Calculated properties

| formula | space group | system | experimental value | method | remark | result |
|---|---|---|---|---|---|---|
| ordered Mg0.25Cd0.5Zn0.25S | P3m1 | - | - | mBJ | - | orientationally averaged effective hole mass (harmonic average) 0.802 m_e |
| YInGa2O6 | Cm | uniaxial ε_[100] = +2.4%, ε_⊥ = 0 | - | PBE | doubtful | orientationally averaged effective hole mass (harmonic average) 1.597 m_e |
| GaBO2Se | Ima2 | - | - | PBE+D3(BJ) | - | orientationally averaged effective hole mass (harmonic average) 2.481 m_e |
| ordered Sc0.5In0.5N | R-3m | +3% [0001] uniaxial strain | - | PBE | - | orientationally averaged effective hole mass (harmonic average) 0.432 m_e; strain energy 10.70 meV per atom; σ (uniaxial, tension positive) 9.536 GPa |
| orthorhombic tin(II) selenide | Pnma | - | hole mass 0.15 m_e (orthorhombic, distorted NaCl) | PBE | - | orientationally averaged effective hole mass (harmonic average) 0.247 m_e |
| Ba3ZrTiSnO9 | Amm2 | - | - | PBE | - | orientationally averaged effective hole mass (harmonic average) 1.357 m_e |
| ordered Ga0.5Al0.5As0.5Sb0.5 | R3m | - | - | LDA | - | orientationally averaged effective hole mass (harmonic average) 0.120 m_e; G_VRH 37.99 GPa; polycrystalline Young's modulus (Hill) 95.13 GPa; elastic stiffness constant C11 121.9 GPa; elastic stiffness constant C12 38.82 GPa |
| ordered Mg0.5Zn0.5O | Pmn2_1 | biaxial ε_∥ = +2%, (001) plane | - | PBEsol | - | orientationally averaged effective hole mass (harmonic average) 0.841 m_e; strain energy 5.284 meV per atom; mean in-plane stress σ_∥ (positive = tensile) 3.530 GPa |
| ordered In0.4Al0.4Ga0.2P | C2 | - | - | PBE | - | orientationally averaged effective hole mass (harmonic average) 0.245 m_e |
| Sc2InN3 | P-3m1 | on the lattice of Sc2GaN3 | - | PBEsol | - | orientationally averaged effective hole mass (harmonic average) 0.381 m_e |
| Cu6Hg3As4S12 | R3 | +0.5% [0001] uniaxial strain | - | revPBE+D3(BJ) | - | orientationally averaged effective hole mass (harmonic average) 0.271 m_e; σ (uniaxial, tension positive) 0.395 GPa |
| Mo4S5Se3 | Pm | - | - | PBE+D3(BJ) | - | orientationally averaged effective hole mass (harmonic average) 0.792 m_e |
| K2Ge2Se5 | P21/m | - | - | PBE | doubtful: the cell may not be fully relaxed | orientationally averaged effective hole mass (harmonic average) 2.349 m_e |
| Ba2ZrTiO6 | P4/mmm | - | - | PBEsol | - | orientationally averaged effective hole mass (harmonic average) 1.288 m_e |
| ordered Ge1.5Si1.5N4 | R3 | biaxial ε_∥ = -1.6%, (10-10) plane | - | PBEsol | doubtful | orientationally averaged effective hole mass (harmonic average) 1.383 m_e; strain energy 7.635 meV per atom |
| VNbO5 | Pm | - | - | LDA | - | orientationally averaged effective hole mass (harmonic average) 2.014 m_e |
| CSi2O6 | C2 | - | - | RPBE | - | orientationally averaged effective hole mass (harmonic average) 2.784 m_e |
| InGaO3 | Cm | - | - | r2SCAN | - | orientationally averaged effective hole mass (harmonic average) 1.754 m_e |
| InScO3 | C2/m | - | - | PBEsol | - | orientationally averaged effective hole mass (harmonic average) 2.622 m_e |
| ordered Ge0.25Si0.75O2 | P3 | uniaxial ε_[1-100] = -4.5%, ε_⊥ = 0 | - | PBE | doubtful | orientationally averaged effective hole mass (harmonic average) 2.889 m_e |
| ordered Mg0.125Zn0.875O | Cm | +2% [100] uniaxial strain | - | PBEsol | - | orientationally averaged effective hole mass (harmonic average) 0.511 m_e; strain energy 1.846 meV per atom; σ (uniaxial, tension positive) 2.677 GPa |
| ordered Sn0.5Ge0.5Si2N4 | Pm | biaxial ε_∥ = +1.5%, (001) plane | - | GFN1-xTB (tight binding) | doubtful | orientationally averaged effective hole mass (harmonic average) 2.239 m_e |
| InGa3Al2As6 | P3m1 | - | - | r2SCAN | - | orientationally averaged effective hole mass (harmonic average) 0.220 m_e |
| ordered InAl0.5Ga0.5MgO4 | Pm | +2% [001] uniaxial strain | - | LDA | doubtful | orientationally averaged effective hole mass (harmonic average) 2.549 m_e |